Formula  Space group  Functional  Result
orthorhombic BaCoLa2O5  Immm, orthorhombic  r²SCAN+U  elastic constant C11 226 GPa; elastic constant C12 61.8 GPa; elastic constant C13 93.2 GPa; elastic constant C22 215 GPa; elastic constant C23 64.9 GPa; elastic constant C33 205 GPa
orthorhombic Al2GaNiPt2Ti3  Amm2, orthorhombic  DFT (r2SCAN)  elastic constant C44 86.4 GPa; elastic constant C55 95.9 GPa; elastic constant C66 94.8 GPa
orthorhombic CoPSc  Pnma, orthorhombic  DFT (r2SCAN)  elastic constant C44 128 GPa; elastic constant C55 106 GPa; elastic constant C66 109 GPa
monoclinic NiZn13  C2/m, monoclinic  DFT (r2SCAN)  elastic constant C46 3.3 GPa
La3Rh2(CN)2N  I4/mmm  DFT (r2SCAN)  elastic constant C11 234 GPa; elastic constant C12 165 GPa; elastic constant C13 97.4 GPa; elastic constant C33 328 GPa; elastic constant C44 69.8 GPa; elastic constant C66 131 GPa
C10H14N2O4S  P-1  r²SCAN+rVV10  elastic constant C44 4.9 GPa; elastic constant C55 6.6 GPa; elastic constant C66 11.9 GPa; elastic constant C14 -1.6 GPa; elastic constant C15 3.3 GPa; elastic constant C16 3.9 GPa
orthorhombic CoHfZn  Cmcm, orthorhombic  DFT (r2SCAN)  elastic constant C44 77.5 GPa; elastic constant C55 118 GPa; elastic constant C66 72.6 GPa
monoclinic Mn2Nb2O7  C2/m, monoclinic  r²SCAN+U  elastic constant C11 229 GPa; elastic constant C12 94.9 GPa; elastic constant C13 100 GPa; elastic constant C22 101 GPa; elastic constant C23 77.6 GPa; elastic constant C33 162 GPa
monoclinic Cu2Ni  C2/m, monoclinic  DFT (r2SCAN)  elastic constant C46 4.6 GPa
cubic AuIrV6  Pm-3, cubic  DFT (r2SCAN)  elastic constant C11 388 GPa; elastic constant C12 103 GPa; elastic constant C44 87.4 GPa
rhombohedral CrMoV2  R-3m, rhombohedral  DFT (r2SCAN)  elastic constant C11 281 GPa; elastic constant C12 108 GPa; elastic constant C13 102 GPa; elastic constant C33 177 GPa; elastic constant C44 102 GPa; elastic constant C14 -14.7 GPa
Ba2CaIr  Immm  r²SCAN+rVV10  elastic constant C44 7.3 GPa; elastic constant C55 8.2 GPa; elastic constant C66 13.5 GPa
BaPtSnGe2  I4mm  DFT (r2SCAN)  elastic constant C11 126 GPa; elastic constant C12 58.6 GPa; elastic constant C13 54.3 GPa; elastic constant C33 126 GPa; elastic constant C44 40.2 GPa; elastic constant C66 38.3 GPa
orthorhombic Mg2ScSn3  Cmmm, orthorhombic  DFT (r2SCAN)  elastic constant C44 -0.2 GPa; elastic constant C55 17.7 GPa; elastic constant C66 23.5 GPa
monoclinic Ga3Pd5Pt2  C2/m, monoclinic  DFT (r2SCAN)  elastic constant C44 63.8 GPa; elastic constant C55 52.1 GPa; elastic constant C66 69.2 GPa; elastic constant C15 9.4 GPa; elastic constant C25 -1.4 GPa; elastic constant C35 -10.5 GPa
BaAgGa2Si  Imm2  DFT (r2SCAN)  elastic constant C11 96.0 GPa; elastic constant C12 39.6 GPa; elastic constant C13 50.2 GPa; elastic constant C22 94.2 GPa; elastic constant C23 37.0 GPa; elastic constant C33 102 GPa
monoclinic Co2Se4V  C2/m, monoclinic  DFT (r2SCAN)  elastic constant C44 48.9 GPa; elastic constant C55 47.6 GPa; elastic constant C66 56.2 GPa; elastic constant C15 -9.4 GPa; elastic constant C25 -0.3 GPa; elastic constant C35 4.6 GPa
monoclinic AlBaGaO4  C2, monoclinic  DFT (r2SCAN)  elastic constant C11 123 GPa; elastic constant C12 63.6 GPa; elastic constant C13 49.9 GPa; elastic constant C22 117 GPa; elastic constant C23 49.7 GPa; elastic constant C33 139 GPa
Ba2SrF8  C2/m  DFT (r2SCAN)  elastic constant C46 -11.2 GPa
orthorhombic Ir2Sb2TaY  Pmn21, orthorhombic  DFT (r2SCAN)  elastic constant C44 64.9 GPa; elastic constant C55 70.6 GPa; elastic constant C66 64.8 GPa
BaCuIn6  P4/mmm  DFT (r2SCAN)  elastic constant C11 71.5 GPa; elastic constant C12 32.7 GPa; elastic constant C13 34.0 GPa; elastic constant C33 94.0 GPa; elastic constant C44 28.0 GPa; elastic constant C66 25.7 GPa
triclinic AsAu2InSe4  P1, triclinic  r²SCAN+rVV10  elastic constant C45 1.7 GPa; elastic constant C46 3.6 GPa; elastic constant C56 -1.0 GPa
trigonal AcAuHSb  P3m1, trigonal  DFT (r2SCAN)  elastic constant C11 148 GPa; elastic constant C12 50.1 GPa; elastic constant C13 41.0 GPa; elastic constant C33 96.3 GPa; elastic constant C44 44.4 GPa; elastic constant C14 -24.0 GPa
tetragonal Co4Hf5Pd  P4/mmm, tetragonal  DFT (r2SCAN)  elastic constant C11 238 GPa; elastic constant C12 93.9 GPa; elastic constant C13 118 GPa; elastic constant C33 229 GPa; elastic constant C44 71.5 GPa; elastic constant C66 72.9 GPa